DFT results

Crystal, Symmetry, Case, Method, Remark, Result
free-standing (001) slab of polar orthorhombic (Pca21) ZrO2 with 6 cation layers, -, "c as the polar axis, uptake of 1 H2O per surface plus transfer of 1 H⁺ from the positive to the negative surface, cell area 27 Å²", LDA on r²SCAN+rVV10 geometries, not checked against measurements, "surface formation energy (mean of both faces, relative to the crystal and free H2O at 0 K) 0.6 J/m²; excess energy over the bulk monoclinic (P21/c) polymorph and free H2O molecules at 0 K 211.0 meV per cation; relative energy of the parent bulk polymorph, referenced to bulk monoclinic P21/c 40.1 meV per cation"
free pair of neutral magnesium and potassium atoms, -, "screened-to-unscreened ratio of the internuclear potential, for the lowest state found", scalar-relativistic r²SCAN, not checked against measurements, screening function of the repulsive pair potential at 0.125 Å 0.435; screening function of the repulsive pair potential at 0.15 Å 0.381; screening function of the repulsive pair potential at 0.2 Å 0.294; screening function of the repulsive pair potential at 0.25 Å 0.231; screening function of the repulsive pair potential at 0.3 Å 0.187; screening function of the repulsive pair potential at 0.35 Å 0.157
diamond cubic silicon, Fd-3m, "Al–N defect pair (Al_Si–N_Si), charge 0, C3v symmetry, atom: the defect's N, with 3 Si and 1 Al as neighbours", HSE06 at r²SCAN's lattice, -, "Einstein wavenumber ν̃_E in the stiffest direction with the remaining atoms held fixed (supercell of 64 sites, one k-point) 472 cm^-1"
one Mo atom filling a monovacancy 2.1 Å beneath the Cu(111) surface, -, -, rev-vdW-DF2, this method missed its lab check on pure metals, "substitutional formation energy E_form (Mo supplied by solid molybdenum, Cu removed to solid copper) 1.93 eV; E_segr from a like site at 4.1 Å depth to this site (negative if exothermic) 0.09 eV"
"bare, unpassivated amorphous InGaZnO4", -, "O atom (bonded to C and Si, and to Ga of the surface) of intact adsorbed Si(OEt)4, surface coverage 0.86 nm⁻²", HSE06 ΔSCF on r²SCAN+rVV10 geometries, "its lab check passed, but had no case like this; one small patch, and a learned potential made the glass; at best metastable, as a reacted form is lower", "O 1s BE (vs. E_vac of the adsorbate-free surface, one-point calibration to experiment) 537.61 eV; binding energy offset of the oxygen 1s photoemission peak from the substrate's own peak 1.56 eV"
free pair of neutral neon and phosphorus atoms, -, "screened-to-unscreened ratio of the internuclear potential, for the lowest state found", scalar-relativistic r²SCAN, not checked against measurements, screening function of the repulsive pair potential at 0.1 Å 0.517; screening function of the repulsive pair potential at 0.125 Å 0.453; screening function of the repulsive pair potential at 0.15 Å 0.402; screening function of the repulsive pair potential at 0.2 Å 0.319; screening function of the repulsive pair potential at 0.25 Å 0.252; screening function of the repulsive pair potential at 0.3 Å 0.200
an adlayer of N(CH3)2 on Si-terminated tetragonal WSi2(112), -, 1.24 nm² cell, r²SCAN+rVV10//rev-vdW-DF2, "not checked against measurements; the surface itself rearranges; a forced packing, past saturation", "average formation energy ΔE_form per adsorbed species at 7.2 adsorbates/nm², with gaseous CH4, NH3 and H2 as references 2.05 eV"
Zn at the coincidence interface of Ru(0001) with Al-terminated α-Al2O3(0001), -, "one impurity atom per 0.76 nm², near-coincidence match of 3:1 surface cells, in-plane rotation 30°, misfit accommodated by straining Al2O3 -1.6% and -1.6%", DFT (r2SCAN), "not checked against measurements; an idealized interface, with no sites tried inside the Al2O3; the cell's two interfaces act on each other across the thin layer", "lowest segregation energy, referenced to a substitutional site in bulk Ru (negative values favour segregation) -0.84 eV"
non-crystalline HfO2 carrying 6.7 fluorine atoms per nm² of surface, -, "C atom (bonded to H, N and C; one of 2 alike) of intact adsorbed pyridine, surface coverage 0.84 nm⁻²", r²SCAN+rVV10, "one small patch, and a learned potential made the glass; the surface is metastable, as it has a lower form", C–H bond length 1.08 Å; C–N bond length 1.34 Å; r(C-C) 1.39 Å; height relative to the topmost heavy atom of the surface before adsorption -1.2 Å
a Ga dangling bond (backed by two As and one O) near the interface of Al2O3 on Ga-terminated GaAs(001), -, "0.8 Å into the GaAs from interface 1, the upper cation-terminated (001) face of GaAs against Al2O3, total charge 0, reaction: Ga-H → H in one of that atom's back bonds", r²SCAN + transition-state theory with a kT/h prefactor, one path at one site in one model; not checked against measurements, log10 of the forward rate constant (s⁻¹) from the ZPE-corrected barrier at 125 °C -9.0; log10 of the forward rate constant (s⁻¹) from the ZPE-corrected barrier at 400 °C 0.2; log10(k_rev/s⁻¹) with zero-point energy correction at 125 °C 9.9; log10(k_rev/s⁻¹) with zero-point energy correction at 400 °C 11.4
free pair of neutral lithium and boron atoms, -, "lowest electronic state found, relative to the separated-atom limit", scalar-relativistic LDA, not checked against measurements, pair interaction energy at an interatomic distance of 0.25 Å 304.1 eV; pair interaction energy at an interatomic distance of 0.3 Å 209.7 eV; pair interaction energy at an interatomic distance of 0.35 Å 148.0 eV; pair interaction energy at an interatomic distance of 0.4 Å 106.4 eV; pair interaction energy at an interatomic distance of 0.45 Å 77.93 eV; pair interaction energy at an interatomic distance of 0.5 Å 58.16 eV
organosilicate glass (SiCOH) with one methyl group to each Si (modelled as Si22C22O33H66), -, "reaction Si-CH3 + H2O → Si-OH + CH4 of one molecule with one Si-CH3 bond, at one 1.84 Å bond picked for a low transition state, with the attacked Si bonded to 3 O and 1 C, and the leaving C to 3 H and 1 Si at angles of 111°, 111° and 112° to the bond", r²SCAN+rVV10, this method missed its lab check on reaction energies; the glass is a bond-switching model, "ΔG_rxn (25 °C, gas-phase byproduct, each gas at 1 bar) -1.22 eV; ΔG_rxn (400 °C, gas-phase byproduct, each gas at 1 bar) -1.15 eV; ΔG_rxn (900 °C, gas-phase byproduct, each gas at 1 bar) -1.04 eV"
amorphous SiO2 surface at a coverage of 4.1 Si-CH3 groups per nm², -, "C atom (in C3H6O; bonded to O and 2 C, and to C of the surface) of reacted acetone (turned into C4H9O (with CH3 from the slab, on Si)), surface coverage 0.69 nm⁻²", r²SCAN ΔSCF on r²SCAN+rVV10 geometries, "not checked against measurements; one small patch, and a learned potential made the glass; other products may be lower", core-level C 1s binding-energy shift (relative to C bonded to O and 2 C in gaseous acetone) -1.78 eV; initial-state part of the C 1s shift (relative to C bonded to O and 2 C in gaseous acetone) -0.44 eV; final-state (screening) part of the C 1s shift (relative to C bonded to O and 2 C in gaseous acetone) -1.34 eV
Mo(N(CH3)2)3 adsorbed on Si-terminated tetragonal MoSi2(112), -, -, r²SCAN+rVV10//rev-vdW-DF2, the same calculation in rev-vdW-DF2 missed its lab check, "formation energy (reference phases: Mo(s), CH4(g), NH3(g), H2(g)) 3.41 eV"
one W atom on free-standing graphene with a single C vacancy whose 3 rim atoms are replaced by N, -, -, r²SCAN+rVV10, this method missed its lab check; a lower state that displaces an atom of the sheet isn't counted, "E_bind at the most favourable binding site, free-atom reference, positive when bound 5.88 eV; E_f at the lowest-energy site (μ_W = bulk W) 2.47 eV; most favourable site energy, adatom on the perfect sheet taken as zero -5.29 eV"
"aqueous conversion of [Ru(C2H3O2)(H2O)5]⁺ (octahedral, singlet, ligand bound by 1 carboxyl O) to [Ru(C2H3O2)(H2O)4]⁺ (octahedral, singlet, ligand bound by 2 carboxyl O)", -, "balanced by liquid water; ligand, in any protonation state: acetate", r²SCAN-D4/SMD//B3LYP-D4 with no outer waters, not checked against measurements, standard Gibbs free energy change at 25 °C 10.7 kJ mol⁻¹